Computed values

* t-HfO2 (101) slab in vacuum (P42/nmc, 2 cation layers), indexed on a 3.6 × 3.6 × 5.2 Å cell, bare: PBEsol on r2SCAN+rVV10 geometries (remark: not checked against measurements) surface energy γ (mean of both faces) 1.18 J/m^2, ΔE vs. bulk monoclinic (P21/c) 956.5 meV per cation, polymorph energy of the bulk from which the slab was cut, measured from the monoclinic (P21/c) bulk 134.8 meV per cation, size of the vacuum-level shift from one face to the other 0.00 eV
* substrate-free Hf0.5Zr0.5O2 film with a thickness of 12 cation layers, cut parallel to the (001) plane of the polar Pca21 crystal, polar axis c, Hf and Zr in alternate planes, with 1 × (F⁻ added on the positive face and O replaced by F on the negative face) per 26 Å² cell: r2SCAN on r2SCAN+rVV10 geometries (remark: not checked against measurements) surface energy γ (mean of both faces, relative to the crystal and free HF and H2O at 0 K) 1.07 J/m^2, excess energy over the bulk monoclinic (P21/c) polymorph and free HF and H2O molecules at 0 K 202.0 meV per cation, polymorph energy of the bulk from which the slab was cut, measured from the monoclinic (P21/c) bulk 55.3 meV per cation, vacuum level of the positively polarized surface relative to the negatively polarized surface -0.48 eV